SrLa2Co [R-3m] | DFT-r2SCAN | magnetisation 0.021 T | spin polarisation at Fermi level 33 %
K3Ho3US8 [R-3m] | r²SCAN+rVV10 | volume 27.0 Å³/atom
Bi3Sb [Pmm2] | r²SCAN+rVV10 | resistivity times mean free path along worst axis 272 ×10⁻¹⁶ Ω m²
Sb3Te2Se2 [C2/m] | r²SCAN+rVV10 | unscreened plasma energy of free electrons 4.45 eV | least unscreened plasma energy over polarisations 2.86 eV | lowest plasmon 6.36 eV | sunlight absorbed by an opaque piece 40 % | daylight through a 10 nm film 14 % | width of hyperbolic range 0.20 eV